Simulation summary

Compound & Space group & Case & Theory & Remark & Result & lab value \\
\hline
Bi3AlO6 & Cmc21 & - & r²SCANh & - & high-frequency dielectric constant 5.01; lowest optical phonon frequency at Γ -102 cm-1; max. Gamma-point phonon frequency (incl. LO/TO splitting) 817 cm-1 & - \\
body-centered cubic SF$_{6}$ & - & - & rev-vdW-DF2 & - & D$_{calc}$ 2.41 g/cm³; E$_{hull}$ (compound itself excluded from the hull) 6 meV atom⁻¹ & SF6 (phase not stated): density = 2.863 g/cm³ (77.95 K) \\
iron aluminum sulfide Fe$_{5}$AlS$_{8}$ & P3m1 & - & r2SCAN meta-GGA & - & enthalpy of formation -0.6 eV/atom & - \\
GaSiAsSe & P6$_{3}$mc & - & HSE06 hybrid DFT & - & calculated band gap E$_{g}$ 1.4 eV & - \\
lithium titanium sulfide Li$_{2}$TiS$_{3}$ & C2/m & - & HSE06 hybrid DFT & - & minimum direct CB1–CB2 splitting near the CBM (HSE06, up to 5 eV) 0.28 eV; HSE06-calculated limited DOS effective mass of electrons 1.02 m_e & - \\
P$_{4}$S$_{6}$ & F$\bar{4}$3m & - & r²SCAN+rVV10 & - & bulk modulus B$_{0}$ 10 GPa & - \\
bismuth magnesium aluminum telluride BiMg$_{2}$AlTe$_{2}$ & P3m1 & start: r²SCAN, carriers: holes & G0W0 from r²SCAN, with spin-orbit coupling where it matters, at 300 K & - & hole DOS effective mass (G0W0) 0.45 m_e & - \\
Tl$_{3}$KTe$_{2}$SeS & P2$_{1}$ & temperature: 300, bands: hse06, carriers: electrons, doping: 19 & AMSET without the carriers' screening of phonons (r²SCAN's bands fitted to HSE06's, without spin-orbit coupling) & - & S (AMSET, n$_{e}$ = 10¹⁹ cm⁻³, T = 300 K) -278 μV/K; maximum n-type power factor at 300 K (AMSET) 11.8 μW/(cm K²); peak n-type thermoelectric power factor S²σ at 300 K along the most favorable axis, from AMSET 22.0 μW/(cm K²); best-to-worst-axis S²σ ratio at 300 K from AMSET, at the electron concentration that maximizes the best-axis S²σ 3.5; maximum figure of merit zT under electron doping at 300 K using an assumed lattice thermal conductivity 0.27 & - \\
intermetallic MnCo & Pm$\bar{3}$m & - & r2SCAN meta-GGA & - & maximum local magnetic moment 3.02 μ_B; saturation magnetization 2.05 T; Fermi-level spin polarization magnitude 85 %; energy change from FM to the most stable non-FM ordering 48 meV per magnetic atom & - \\
NbTaO$_{3}$F$_{3}$ & R3m & (01$\bar{1}$2) facet & r2SCAN meta-GGA & - & surface formation energy 0.9 J/m2 & - \\
scandium niobium nitride ScNbN$_{2}$ & R$\bar{3}$m & - & r2SCAN meta-GGA & - & magnetic moment per atom 0.0 μ_B/atom & - \\
Be$_{2}$Ge$_{3}$O$_{8}$ & Pmn2$_{1}$ & - & r2SCAN meta-GGA & - & D$_{calc}$ 5.28 g/cm³; E$_{hull}$ (compound itself excluded from the hull) 27 meV atom⁻¹; cohesive energy (E$_{coh}$) 5.38 eV/atom & - \\
TaK$_{3}$SeS$_{3}$ & R3c & - & r2SCAN meta-GGA & - & high-frequency dielectric constant 3.67 & - \\
Ga2Ge2S7 & Cmc21 & gap: G0W0, wavelength: 193, period: 100, width: 30, height: 150 & r²SCAN with the gap of G0W0 from r²SCAN, with independent particles & - & 193 nm refractive index (RI) of the film 3.04; optical constant k of the film at 193 nm 1.36 & - \\
strontium thorium nitride SrThN$_{2}$ & R$\bar{3}$m & temperature: 600, bands: hse06, carriers: holes, doping: 19 & AMSET without the carriers' screening of phonons (r²SCAN's bands fitted to HSE06's, with spin-orbit coupling) & - & μ$_{p}$ at 600 K from AMSET 9 cm²/Vs; AMSET hole mobility along the second-best axis at 600 K 11 cm²/Vs; POP share of the total hole scattering rate at 600 K (pure crystal) 98 %; polar optical phonon scattering rate of holes in the pure crystal at 600 K 232.1 per ps; hole drift mobility μ computed using AMSET at a carrier density of 10¹⁹ cm⁻³ and 600 K 9 cm²/Vs; AMSET electrical conductivity at 600 K for a hole concentration of 10¹⁹ cm⁻³ 14 S/cm & - \\
indium chromium sulfide InCrS$_{3}$ & R$\bar{3}$ & - & r2SCAN meta-GGA & - & enthalpy of formation -0.9 eV/atom & - \\
samarium indium sulfide SmInS$_{3}$ & P2$_{1}$/m & - & HSE06+D3 & - & D$_{calc}$ 5.59 g/cm³; E$_{hull}$ (compound itself excluded from the hull) 10 meV atom⁻¹ & SmInS3 (orthorhombic, Pbam): density = 5.08 g/cm³ (directly measured density) \\
cobalt gallium boride Co$_{5}$GaB$_{2}$ & I4/mcm & - & Meep, on r²SCAN & - & dense-line contrast of the mask 97.9 %; mask ΔBF between two pitches 5.6 nm & - \\
AgSc$_2$AsTe$_2$ & R$\bar{3}$m & - & r²SCAN+rVV10 & - & calculated band gap E$_{g}$ 0.0 eV & - \\
AlFeBP$_{3}$O$_{12}$ & P$\bar{3}$ & - & r²SCAN+U & - & D$_{calc}$ 3.13 g/cm³; E$_{hull}$ (compound itself excluded from the hull) 6 meV atom⁻¹ & - \\
molybdenum arsenide MoAs & P$\bar{6}$m2 & - & r2SCAN meta-GGA & - & volume 16 Å^3/atom & - \\
perovskite NiLaO$_{3}$ & R$\bar{3}$c & - & DFT (PBEsol) & - & G 35 GPa; elastic modulus (E) 98 GPa & - \\
HfSF & P2$_{1}$3 & - & r2SCAN meta-GGA & only rough, in a semimetal & median-to-maximum ratio of the plasma frequencies along the three principal axes 1 & - \\
Ge$_{2}$SiAs$_{2}$ & C2/m & - & r²SCAN0 & - & magnetic moment per atom 0.0 μ_B/atom & - \\